DFT results

Crystal & Symmetry & Case & Method & Surface energy [J m⁻²] \\
\hline
Nb2PdTe6 & C2/m, monoclinic & (20-1) surface & r2SCAN+rVV10 & 0.20 \\